bixbyite indium oxide, O vacancy (V_O) diffusion, ion charge: -2, path: the easiest by r²SCAN on a learned potential's paths -> migration energy 0.86 eV